DFT-HSE06 run on Ti6Co7Al16 (Fm-3m), Cu substituting for Co (site 1 of 2), 1 in 7 finished: N(E) within ~0.4 eV of EF = 0.392 states/eV per atom
DFT-r2SCAN run on Ca6Pt5Au (Immm), neutral Ca vacancy (next to 2 Au, 6 Ca and 6 Pt), 24-atom cell finished: N(E) within ~0.4 eV of EF = 0.283 states/eV per atom
DFT-r2SCAN run on zirconium manganese germanide (ZrMnGe2) (P4/nmm), vanadium at the manganese position, 1 in 8 (remark: doubtful) finished: N(E) within ~0.4 eV of EF = 0.432 states/eV per atom, near-EF spin polarization = 5.71 %, total spin magnetic moment of the cell = 21.89 μ_B, largest single-site spin moment (m_max) = 3.756 μ_B
DFT-r2SCAN run on zirconium oxide (Zr2O) (P312), V_Zr× (site 1 of 2), 36-atom cell finished: N(E) within ~0.4 eV of EF = 0.435 states/eV per atom
DFT-HSE06 run on Mn3Co intermetallic (P63/mmc), Ni_Mn, 1 in 18 finished: N(E) within ~0.4 eV of EF = 0.575 states/eV per atom
DFT-HSE06 run on B19 TiAu (Pmma), Hf substituting for Ti, 1 in 16 finished: N(E) within ~0.4 eV of EF = 0.529 states/eV per atom, near-EF spin polarization = -3.64 %, total spin magnetic moment of the cell = 20.55 μ_B, largest single-site spin moment (m_max) = 1.228 μ_B
DFT-PBEsol run on RuPtNiAl3 (P4mm), neutral Ni vacancy, 24-atom cell finished: N(E) within ~0.4 eV of EF = 0.343 states/eV per atom
DFT-HSE06 run on TaMoSi2C4 (P3m1) finished: N(E) within ~0.4 eV of EF = 0.297 states/eV per atom